Calculated properties

With HSE06, we obtain for C22H20Ag2F6N4O6S2 (P-1) a theoretical E_g^dir of 4.14 eV and a theoretical E_g^SOC of 4.12 eV.
Calculations on KNiRhS3 (P2_1/m) with r2SCAN yield a theoretical E_g^dir of 0.68 eV.